HSE06 run on normal spinel Al2MgO4, point defect Fe_i, using elemental reference phases for the atomic chemical potentials (remark: a lower state may be missing; a hybrid suits this metal reservoir poorly; not checked against measurements) finished: formation energy with Fermi level at valence band top (charge -1) = 14.84 eV
r2SCAN run on amorphous In-Ga mixed oxide with a molar In-to-Ga ratio of 1:2, Ga atom (bonded to 5 O at 1.89 to 2.04 Å), defect-free, melt-quenched sample 3 (remark: such values missed their lab check; a learned potential made the glass) finished: quadrupole coupling C_Q of ⁷¹Ga = 12.7 MHz, field-gradient asymmetry η = 0.43
LAK on r2SCAN geometries run on amorphous In-Ga-Zn oxide (In:Ga:Zn = 3:2:1), In atom (bonded to 5 O; to 6 O without the defect; 2.69 Å from the defect) at an O vacancy holding two H (charge +2; as one H on metal and a hydroxyl; the missing O was bonded to 2 In, 1 Ga and 1 Zn; nearest metals Zn at 1.8 Å, Ga at 1.9 Å, In at 2.8 Å, In at 2.8 Å and In at 3.2 Å) (remark: such values missed their lab check, which had only other elements; a learned potential made the glass; the sign means little, as η is near 1) finished: quadrupole coupling C_Q of ¹¹⁵In = -148 MHz
PBEsol ΔSCF on r2SCAN+rVV10 geometries run on hydroxylated monoclinic HfO2(-111), with 2.3 terminal OH, 2.3 bridging OH and 2.3 H2O per nm², C atom (bonded to O and Mo; one of 6 alike) of intact adsorbed Mo(CO)6, coverage 0.76 per nm² (remark: its lab check passed, but had no case like this; less sure, as electrons probably drifted into a level that the hole pulls down) finished: core-level C 1s binding energy (from the vacuum level of the adsorbate-free surface, calibrated to one measured line) = 292.87 eV
HSE06 ΔSCF on r2SCAN+rVV10 geometries run on Si(100)(2×1) with 0.5 ML NH2 and 0.5 ML H paired on each dimer, with NH2 confined to one side of the row, surface Si atom (bonded to N and 2 Si, and to N of the adsorbate; 1.2 Å below the adsorbate-free surface's top heavy atom) beside reacted NF3 (split into N (on Si) and 3 × F (on Si)), θ = 0.85 nm⁻² (remark: other products may be lower) finished: core-level Si 2p3/2 binding energy (from the vacuum level of the adsorbate-free surface, calibrated to one measured line) = 104.59 eV, core-level Si 2p3/2 binding-energy shift (relative to the substrate's own line) = 1.24 eV
PW6B95-D3(BJ)//ωB97X-D3(BJ) run on gas-phase ligand-exchange reaction Ta(CH3)2Cl3 + Al(CH3)3 → Ta(CH3)3Cl2 + Al(CH3)2Cl (remark: not checked against measurements) finished: reaction enthalpy at 298 K = -16.9 kJ/mol
PBEsol run on Ge(111) with each topmost Ge atom capped by a single H, band of the Ge-H stretch of GeH bonded to three Ge (5 modes per cell) at the reacting site before the step Ge-H* + MoO2Cl2 → Ge-MoO2Cl* + HCl, 1.2 nm² surface cell (remark: not checked against measurements) finished: infrared intensity (per cell, field normal to the surface) = 110 km/mol
LDA run on wurtzite ZnO with Na on 16.7% of the cation sites and In on 16.7% of the cation sites, stress-free, one quasi-random Zn32Na8In8O48 cell (remark: not checked against measurements) finished: lattice constant a = 3.305 Å, lattice constant c = 5.226 Å
PBEsol (partly with r2SCAN force constants) + T-matrix and Boltzmann transport run on wurtzite AlN (space group No. 186), point defect Au_Al, 1×10^20 uncharged defects per cm³, each with 2 unpaired electrons (remark: the same calculation in r2SCAN missed its lab check; leaves out scattering by the defect's spin or reorientation; rough, as its electronic state depends on the k-points; sensitive to a small gap between the defect's levels) finished: mean phonon-defect scattering rate (2 THz) = 61 ns⁻¹, mean phonon-defect scattering rate (3 THz) = 110 ns⁻¹, mean phonon-defect scattering rate (4 THz) = 90 ns⁻¹, mean phonon-defect scattering rate (6 THz) = 120 ns⁻¹, mean phonon-defect scattering rate (8 THz) = 120 ns⁻¹, mean phonon-defect scattering rate (12 THz) = 140 ns⁻¹
r2SCAN on r2SCAN+rVV10 geometries run on clean monoclinic ZrO2(-111) surface, surface Zr atom (bonded to 6 O, and to Co of the adsorbate; 1.1 Å below the adsorbate-free surface's top heavy atom) beside intact adsorbed CoCp(CO)2, θ = 0.75 nm⁻² (remark: less sure, as electrons probably drifted into a level that the hole pulls down) finished: Bader charge of Zr (with the core hole, counting its charge) = 2.57 e
r2SCAN ΔSCF on r2SCAN+rVV10 geometries run on dimer-reconstructed Si0.5Ge0.5(100) bearing OH on Si and H on Ge in all dimers, in an alternating left-right pattern along the row, Si atom (in Cl5Si2; bonded to 2 Cl and Si, and to O of the surface) of the adsorbed product of the step O-H* + Si2Cl6 → O-Si(SiCl3)Cl2* + HCl (SiCl3 = trichlorosilyl), θ = 0.82 nm⁻² (remark: not checked against measurements; one random arrangement of the alloy; the product may have lower forms) finished: core-level Si 2p3/2 binding-energy shift (relative to Si bonded to 3 Cl and Si in gaseous Si2Cl6) = -1.86 eV, initial-state part of the Si 2p3/2 shift (relative to Si bonded to 3 Cl and Si in gaseous Si2Cl6) = -0.69 eV, final-state (screening) part of the Si 2p3/2 shift (relative to Si bonded to 3 Cl and Si in gaseous Si2Cl6) = -1.17 eV
PBEsol run on TiAl (space group P4/mmm), L10 structure, in biaxial tension in (001), equal strains in the plane, free along its normal finished: mean in-plane true stress (at 0.8% biaxial strain) = 1.34 GPa, mean in-plane true stress (at 2% biaxial strain) = 3.06 GPa, mean in-plane true stress (at 4% biaxial strain) = 5.48 GPa, mean in-plane true stress (at 6% biaxial strain) = 7.51 GPa